Calculated properties

With DFT-PBEsol, we obtain for trigonal calcium magnesium oxide (CaMg7O8) (space group P3m1, no. 156) (remark: without LO-TO splitting) a highest zone-center phonon of 575 cm⁻¹.
Calculations on rhombohedral intermetallic W2NiAl3 (space group R-3m, no. 166) (fixed Ta2NiAl3 cell) with DFT-PBEsol (remark: without LO-TO splitting) yield a highest zone-center phonon of 558 cm⁻¹.